Simulation summary

Y2PdGa7 intermetallic (P4mm), neutral H interstitial, relative to the pure elements, supercell of 30 atoms by PET-MAD-S 1.6 (machine-learned potential) => formation energy 0.90 eV
Li2InGaS4 (I-4), Pb substituting for Ga, 1 in 4 by MS0 (remark: doubtful: the moment doesn't fit the electron count, so bands are partly filled on this k-mesh) => net spin moment of the cell 0.776 μB, largest spin moment on one atom 0.109 μB
ordered In0.2Ga0.2Al0.6P (P1), Al-site Ge (site 2 of 3), 1/12 substitution by GGA-PBEsol (remark: doubtful) => substitution energy 1.81 eV
barium magnesium lanthanum oxide BaMgLa2O5 (Immm) by WC => formation energy -3.31 eV/atom
Ti2GaC MAX phase (P63/mmc), Ta substituting for Ti, 1 in 16 by HSEsol => density of states within about 0.4 eV of the Fermi level 0.261 states/eV per atom
La2MoO6 (I41/acd), Co substituting for Mo, 1 in 4 by BEEF-vdW => net spin moment of the cell 1.002 μB, largest spin moment on one atom 0.471 μB
rubidium copper vanadium sulfide Rb2CuVS4 (Fddd), (0 1 0) facet, 9.9 Å thin film by HSE12s => electron affinity 3.47 eV
CaZnAsCl (R-3m) by r²SCAN+D3(BJ) => volume 22.9 Å³/atom
SrPS4 (P-1), (001) surface, 14.9 Å film by r²SCAN => electron affinity 3.56 eV
molybdenum digermanide (MoGe2) (P6222), (0001) facet, 9.0 Å thin film by HSE => work function 4.18 eV
Mg4PdBi intermetallic (C2/c) by r²SCAN => density of states within about 0.4 eV of the Fermi level 0.317 states/eV per atom
beryllium zinc telluride BeZnTe2 (P3m1), neutral Te-on-Zn antisite defect, relative to the pure elements, supercell of 36 atoms by GGA-PBEsol => formation energy 2.92 eV
ordered Cd0.25Zn0.75S0.25Te0.75 (Pmm2), neutral S-on-Te antisite defect (next to 1 Cd and 3 Zn), relative to the pure elements, supercell of 32 atoms by SevenNet-0 (machine-learned potential) => formation energy -0.37 eV
Ir7Rh3 intermetallic (C2/m), (0 1 0) facet, 5.7 Å thin film by HSE03 => work function 5.30 eV
MgWPt2 intermetallic (P4/mmm), neutral vacant Mg site, supercell of 32 atoms by rVV10 => density of states within about 0.4 eV of the Fermi level 0.484 states/eV per atom
Mg2CdHgSe4 (Cm) by HSE => volume 27.7 Å³/atom